* a-InGaZnO4 (low density, 5.24 g/cc), In atom (bonded to 6 O; 3.83 Å from the defect) at an O vacancy holding two H (charge 0; as two H on metals; the missing O was bonded to 2 Ga and 1 Zn; nearest metals Ga at 1.9 Å, Zn at 2.1 Å, Ga at 2.2 Å, In at 3.4 Å and Ga at 3.7 Å): r2SCAN (remark: such values missed their lab check, which had only other elements; a learned potential made the glass; the sign means little, as η is near 1) C_Q(¹¹⁵In) 195 MHz, quadrupolar asymmetry 0.97